compound	functional	remark	result
bond scission of adsorbed CH3NH2 that gives CH3NH* and H* on nickel (111)	harmonic transition-state theory on r²SCAN+rVV10//rev-vdW-DF2	the same calculation in rev-vdW-DF2 missed its lab check on barriers	decadic logarithm of the forward rate coefficient in s⁻¹ at 200 °C 1.4; decadic logarithm of the forward rate coefficient in s⁻¹ at 300 °C 3.5; decadic logarithm of the forward rate coefficient in s⁻¹ at 400 °C 4.9; log₁₀(k_−1/s⁻¹), reverse step, per site with θ = 1 for each reacting adsorbate, T = 300 °C 2.5; log10 of the reactive sticking coefficient at 300 °C -2.9
BN* → B* + N* on Ni-terminated δ-Ni2Si(100) (b < a < c setting)	harmonic transition-state theory on rev-vdW-DF2	this method missed its lab check on barriers; the saddle has no imaginary mode on a rigid slab; the surface itself rearranges	decadic logarithm of the forward rate coefficient in s⁻¹ at 200 °C -7.0; decadic logarithm of the forward rate coefficient in s⁻¹ at 300 °C -3.6; decadic logarithm of the forward rate coefficient in s⁻¹ at 400 °C -1.1; log₁₀(k_−1/s⁻¹), reverse step, per site with θ = 1 for each reacting adsorbate, T = 300 °C 6.9